Calculated properties

Within DFT (r2SCAN), Sc2HfPt3Ge3 (Amm2) is found to have an elastic constant (C44) of 68.4 GPa, an elastic constant (C55) of 73.2 GPa and an elastic constant (C66) of 82.4 GPa.

Within DFT (r2SCAN), orthorhombic Sr3Pd2Cu3 (Cmcm) is found to have a mean Bader charge (Sr) of 1.35 e, a mean Bader charge (Pd) of -1.13 e and a mean Bader charge (Cu) of -0.59 e.

rhombohedral Rb3Ru2O6 (R3) was studied in DFT (r2SCAN), where its net magnetic moment equals 0.0 μB per atom.

hexagonal Pd6GeAs2 (P-62m) was studied in DFT (r2SCAN), where its wavelength (dip in reflectance) equals 720 nm and its reflectance (dip in reflectance) equals 54 %.

Within DFT (r2SCAN), hexagonal Cu6AgGa (P-6m2) is found to have a states at the Fermi level per eV per atom of its element (Cu 3d) of 0.085, a states at the Fermi level per eV per atom of its element (Ag 4d) of 0.045, a states at the Fermi level per eV per atom of its element (Ga 4s) of 0.070 and a states at the Fermi level per eV per atom of its element (Ga 4p) of 0.42.

monoclinic Rb2ErPuTe4 (P2/m) was studied in r²SCAN+rVV10, where its distance to the next valence band of its spin equals 0.09 eV.

orthorhombic HfZr2Ir2PdAl3 (Amm2) was studied in DFT (r2SCAN), where its interband ε2 (3 eV) equals 14 and its interband ε2 (5 eV) equals 10.

orthorhombic Zr3PtAl3 (Cmcm) was studied in DFT (r2SCAN), where its absorption of a small sphere in water (400 to 700 nm) equals 17 μm²/μm³ and its absorption of a small sphere in water (700 to 1350 nm) equals 5.4 μm²/μm³.